DFT results

Formula & System & Method & Formation energy [eV] \\
\hline
TiN & neutral V$_\text{Ti}$, supercell of 32 atoms, under nitrogen-rich conditions & PET-MAD-S 1.6 (machine-learned potential) & -0.73 \\